First-principles data

We ran WC on B33 HfNi and found that its computed band-gap energy is 0.00 eV.
We ran HSE03 on ordered Ge₀.₆₂₅Si₀.₃₇₅ (P4̄3m, No. 215) and found that its computed band-gap energy is 0.88 eV.
When Ca₄AsSbO (I4mm, No. 107) (+1.6% biaxial strain parallel to (100), zero out-of-plane strain) is calculated with HSE06 hybrid DFT, the computed band-gap energy is 1.81 eV.
We ran r²SCAN+D3(BJ) on KH₄WNS₄ (I4̄, No. 82) and found that its computed band-gap energy is 2.24 eV.
We ran LDA (VWN) on SrTl2Sb2 (R-3m) and found that its computed band-gap energy is 0.00 eV.
When Nb₅RuCN₅ (P3m1, No. 156) is calculated with WC, the computed band-gap energy is 0.00 eV.
When In₂Al₂N₃As (Cmm2, No. 35) (external pressure of 3 GPa) is calculated with HSE12, the computed band-gap energy is 0.18 eV.
When Cd4STe3 (Amm2) is calculated with WC (remark: doubtful: the gap is so narrow that the bands may be crossed or inverted), the computed band-gap energy is 0.14 eV.